Computed values

Compound & System & Theory & Remark & Result \\
\hline
Ru(PF3)3* ⟶ Ru(PF3)2* + PF3* dissociation on the mixed Ru/Si-terminated (110) facet of RuSi (CsCl type) & - & rev-vdW-DF2 & this method missed its lab check & activation energy from the adsorbed reactant 0.92 eV \\
dissociative electron ionisation of an isolated Si(SiH3)F2 molecule giving neutral Si(SiH3)F, F⁺ and 2 outgoing electrons & - & ωB97M-V//ωB97X-D3(BJ) & not checked against measurements & thermodynamic threshold energy at 0 K 22.70 eV \\
O-precovered Ru(0001) (0.25 ML, hcp sites, 2×2) & N atom (bonded to N, and to Ru of the surface) of intact adsorbed N2, 0.99 nm⁻² coverage & r²SCAN ΔSCF on r²SCAN+rVV10 geometries & - & nitrogen 1s electron binding energy below the Fermi level after calibration against a single experimental peak 400.29 eV \\
oxygen interstitial impurity at the (011) twin interface in MnP-type NiSi & 0.66 nm² per solute atom & DFT (PBEsol) & not checked against measurements & free-surface minus interface segregation energy per solute atom (Rice-Wang, negative = embrittling), with the most stable site on either fracture surface -2.74 eV \\